First-principles data

[rev-vdW-DF2] bond scission of adsorbed CH2CHCO that gives CHCHCO* and H* on rhodium (111) (remark: not checked against measurements): ΔE of reaction with adsorbates at infinite separation = -0.02 eV
[HSE06-D3//r2SCAN+rVV10] Si2H6(ads) on freestanding ML-MoS2, intact molecule, surface coverage 0.72 nm^-2 (remark: not checked against measurements): ΔE_ads (negative means binding) = -0.51 eV
[r2SCAN-D4//ωB97X-D3(BJ)] gas-phase oxidative addition MoCp2 + Si2H6 → Mo(SiH3)2Cp2 (remark: the same calculation in ωB97M-V missed its lab check on activation energies): activation enthalpy ΔH‡ at 298 K for the triplet pathway from isolated reactants = 30.9 kJ mol⁻¹
[PBEsol + Boltzmann transport with electron-phonon scattering] Tl3Lu (Pm-3m, #221) (remark: the same calculation in r2SCAN missed its lab check on Hall coefficients for a constant mean free path): ordinary Hall effect (OHE) coefficient at 295 K (weak field, negative for electrons) = -2.41 ×10⁻¹⁰ m³/C, Hall mobility limited by electron-phonon scattering at T = 295 K = 15 cm² V⁻¹ s⁻¹
[HSE06] Zn and Si co-doped wurtzite Al0.67Sc0.33N (4.17% and 4.17% of cation sites, respectively), fully relaxed Al28Sc16Si2Zn2N48 supercell, one special quasi-random structure: basal-plane static dielectric constant at fixed strain = 9.41, static dielectric constant parallel to c at constant strain, ε_∥^S = 13.01
[CCSD(T)//ωB97X-D3(BJ)] the gas-phase ion-pair formation e⁻ + SiHFClBr → SiHFBr⁺ + Cl⁻ + e⁻ (remark: not checked against measurements): E_th (thermochemical, 0 K) = 9.19 eV
[one-shot HSE06 on r2SCAN+rVV10 orbitals and geometries] a free-standing (100) film of 6 cation layers cut from monoclinic (P21/c) HfO2, with 1 HCl taken up on each face per 27 Å² cell (remark: not checked against measurements): γ_surf (mean of both faces, relative to the crystal and free HCl at 0 K) = 0.72 J/m^2, relative energy (references: bulk monoclinic P21/c and free HCl, 0 K) = 203.5 meV per cation, average adsorption energy E_ads per HCl molecule, referenced to the clean slab (negative if favourable) = -1.879 eV
[HSE06 on r2SCAN geometries] amorphous form of In2O3, O atom (bonded to 4 In at 2.13 to 2.20 Å), quenched, defect-free, sample ID 2 (remark: such values missed their lab check; a learned potential made the glass): ¹⁷O quadrupole coupling C_Q (eQV_zz/h) = -2.02 MHz
[DD-r2SCAN] diamond cubic elemental silicon, rhodium in an interstitial position, ground-state structure at each charge state q: relaxation volume in charge state 0 = 3.7 Å³, lower bound over defect orientations of the formation energy change per unit tensile biaxial strain in the (001) plane, defect charge 0 = -47 meV/%, (dE_f/dε_∥)_max over orientations, (001) biaxial strain, tension positive, q = 0 = 9 meV/%, strain sensitivity of the defect formation energy under [110] uniaxial tensile stress, signed minimum over orientations (q = 0) = -22 meV/%, highest slope of formation energy vs. tensile strain among defect orientations, uniaxial stress along [110], charge 0 = 14 meV/%
[ωB97M-V/SMD//B3LYP-D4] third transition state in the aqueous cleavage of the Ge-Ge bond of Ge(OH)3-GeH3 (a cluster model of germanium) by OH⁻, 3 further explicit waters, etchant at 1 mol/L, associative path; at this point: H transfer: central Ge atomic charge (IAO) = 1.73 e, IAO partial charge of the leaving germanium atom = -0.08 e
[r2SCAN+rVV10] polar orthorhombic (Pca21) ZrO2, (111) film, equibiaxial strain -2% (tensile positive): CN_eff(Zr) = 6.8, average bond length of Zr = 2.133 Å, CN_eff(O) = 3.4, average bond length of O = 2.131 Å
[ωB97M-V//ωB97X-D3(BJ)] gas-phase dissociation SnEt3Cl⁻ → SnEt2Cl + C2H5⁻ (remark: not checked against measurements): dissociation energy at 0 K = 3.18 eV
[HSE06 on r2SCAN geometries] amorphous phase of In-Ga-Zn-O with 2:1:1 cation stoichiometry, In atom (bonded to 6 O at 2.14 to 2.26 Å) (the higher in coupling of 2 such), quenched, defect-free, sample ID 3 (remark: such values missed their lab check, which had only other elements; a learned potential made the glass): C_Q (e²qQ/h) of ¹¹⁵In = 176 MHz
[ωB97M-V//PBE0-D3(BJ)] gaseous [CuI]2: ground-state spin multiplicity = 1
[B2GP-PLYP-D3(BJ)//ωB97X-D3(BJ)] reaction Ge(NCO)4(g) + e⁻ → Ge(NCO)3⁺(g) + NCO⁻(g) + e⁻ (remark: not checked against measurements): E_th (thermochemical, 0 K) = 8.72 eV
[PBEsol] cobalt metal (P6_3/mmc, #194), unsupported 2.97-nm-thick nanosheet with (0001) faces, made, 15-layer slab at 300 K, current in the [11-20] direction, from site projections within atomic spheres: surface-state fraction G_SS/G of the ballistic conductance (states over 75% localised within 5 Å of the surface) = 5 %